Task: estimate the r2SCAN meta-GGA result for strontium aluminum niobate (Sr2AlNbO6) [#87] (-2.4% [110] uniaxial strain) (remark: doubtful; without LO-TO splitting).
Answer: highest zone-center phonon frequency 871 cm⁻¹

Task: estimate the r2SCAN meta-GGA result for Pb3ZnSeTe3 [#6] (remark: without LO-TO splitting).
Answer: highest zone-center phonon frequency 209 cm⁻¹

Task: estimate the DFT (PBEsol) result for K6O2Te [#162] (remark: without LO-TO splitting).
Answer: highest zone-center phonon frequency 302 cm⁻¹

Q: What does HSE12 give for ScGa2Al2N5 [#160] ((0001) in-plane biaxial strain of -1%) (remark: without LO-TO splitting)?
A: The highest zone-center phonon frequency is 837 cm⁻¹.